Calculated properties

* SiBrI2(a) → SiI2(a) + Br(a) on the Si-terminated (112) face of the tetragonal polymorph of WSi2: rev-vdW-DF2 (remark: this method missed its lab check; the saddle has no imaginary mode on a rigid slab) ETS − EIS, with the adsorbed reactant as initial state 0.09 eV
* decomposition IrCl(CO)3* → Ir(CO)3* + Cl* over Si-terminated IrSi(011), indexed with b < a < c: rev-vdW-DF2 (remark: this method missed its lab check; it probably has a faster way to split) ETS − EIS, with the adsorbed reactant as initial state 0.30 eV, apparent activation energy relative to the gas-phase reactant -2.67 eV
* the reaction SiH2N(CH3)2* → SiHN(CH3)2* + H* on Mo(111): r2SCAN+rVV10//rev-vdW-DF2 (remark: the same calculation in rev-vdW-DF2 missed its lab check) ETS − EIS, with the adsorbed reactant as initial state 0.27 eV
* the reaction SiHCl2* → SiHCl* + Cl* on Si-terminated hexagonal MoSi2(10-11): RPBE//rev-vdW-DF2 ETS − EIS, with the adsorbed reactant as initial state 0.08 eV
* the reaction CH3C(C)C(CC)CHCHCC* → CH3C(C)C(C)CHCHCC* + C* on Ru(0001): rev-vdW-DF2 (remark: this method missed its lab check) ETS − EIS, with the adsorbed reactant as initial state 1.05 eV
* the reaction Ti(NH2)Br* → Ti(NH)Br* + H* on N/Ti-terminated TiN(100): rev-vdW-DF2 (remark: this method missed its lab check; the barrier may be too low, as DFT didn't follow the whole path) ETS − EIS, with the adsorbed reactant as initial state 0.79 eV
* the reaction Ti(C6H6)* → Ti* + C6H6* on Si-terminated C49-TiSi2(021) (axes a < c < b): rev-vdW-DF2 (remark: this method missed its lab check; only an estimate, as no saddle converged) ETS − EIS, with the adsorbed reactant as initial state 2.22 eV
* the reaction CHCHCCCHC* → CHCHC* + CCHC* on Ir(211): r2SCAN+rVV10//rev-vdW-DF2 (remark: the same calculation in rev-vdW-DF2 missed its lab check) ETS − EIS, with the adsorbed reactant as initial state 1.38 eV
* the reaction CCHCHCHC* → CCHCHCC* + H* on Al/Co-terminated CoAl(110): r2SCAN+rVV10//rev-vdW-DF2 (remark: the same calculation in rev-vdW-DF2 missed its lab check; the energy of spin polarization is rev-vdW-DF2's; the slab's lower magnetic state isn't used) ETS − EIS, with the adsorbed reactant as initial state 1.78 eV
* CH3N(CH3)CH2CHN(CH3)CH3(ads) → CH3N(CH3)CH2CH(ads) + N(CH3)2(ads) on CoSi2(111) with Si termination: optB88-vdW//rev-vdW-DF2 (remark: the same calculation in rev-vdW-DF2 missed its lab check) ETS − EIS, with the adsorbed reactant as initial state 0.56 eV
* Rh(CH2CHCH2)2(CH2CHCH)* dissociation into Rh(CH2CHCH2)2* and CH2CHCH* on Rh(111): RPBE//rev-vdW-DF2 (remark: the saddle has no imaginary mode on a rigid slab) ETS − EIS, with the adsorbed reactant as initial state 0.14 eV
* the reaction Al(Me-amd)(C2H5)* → Al(Me-amd)* + C2H5* on Al/Ir-terminated IrAl(110), Me-amd: N,N'-dimethylacetamidinate: RPBE//rev-vdW-DF2 (remark: an earlier saddle may be higher; the top lies below the separated reactants or products) ETS − EIS, with the adsorbed reactant as initial state -0.13 eV